O3-NaScO2 (R-3m)
functional: r2SCAN
stabilization energy due to electron self-trapping: 0.25 eV
electron polaron level depth (E_CBM − ε_pol): 1.11 eV

Mg3Ta2O8 (C2/c)
functional: r2SCAN
stabilization energy due to electron self-trapping: 0.89 eV
electron polaron level depth (E_CBM − ε_pol): 2.15 eV

TiSiO4 (Cmmm)
functional: r2SCAN
stabilization energy due to electron self-trapping: 0.14 eV
electron polaron level depth (E_CBM − ε_pol): 0.95 eV

scheelite-type sodium perrhenate
functional: r2SCAN+rVV10
stabilization energy due to electron self-trapping: 0.65 eV
electron polaron level depth (E_CBM − ε_pol): 1.65 eV
energy level below the CBM of an electron self-trapped on Re: 1.65 eV

ilmenite-type MgSnO3 (R-3)
functional: r2SCAN
remark: no self-trapped carrier was found
stabilization energy due to electron self-trapping: 0.00 eV
energy gain from electron self-localization on a metal or metalloid atom: 0.00 eV

Ba2ZnTeO6 (Fm-3m)
functional: r2SCAN
remark: no self-trapped carrier was found
stabilization energy due to electron self-trapping: 0.00 eV

Ba3Sc(BO3)3 (R-3)
functional: r2SCAN
stabilization energy due to electron self-trapping: 1.06 eV
electron polaron level depth (E_CBM − ε_pol): 2.38 eV

La3BiO6 (Ia-3)
functional: r2SCAN
stabilization energy due to electron self-trapping: 0.85 eV
electron polaron level depth (E_CBM − ε_pol): 2.40 eV
energy gain from electron self-localization on a metal or metalloid atom: 0.85 eV

CaMg3O4 (Cmmm)
functional: r2SCAN
remark: no self-trapped carrier was found
stabilization energy due to electron self-trapping: 0.00 eV